Computed values

* NbFr₂SeCl₅ (space group #107): DFT (PBEsol) theoretical VBM–CBM gap 1.55 eV
* Nb6CN5 (space group R32): DFT (r2SCAN) lattice parameter a 5.144 Å, cell parameter along the c axis 17.20 Å, calculated density 8.085 g/cm3, mean nearest-neighbor separation 2.232 Å
* In2GaAl3As6 (space group C222): DFT (r2SCAN) calculated density 4.674 g/cm3, mean nearest-neighbor separation 2.493 Å, lattice parameter a 5.819 Å, unit cell dimension b 17.45 Å, cell parameter along the c axis 5.808 Å, average distance from the As site to its 4 nearest neighbors 2.520 Å
* ZnPt₂TiLa (space group #119): hybrid DFT (HSE06) theoretical VBM–CBM gap 0.00 eV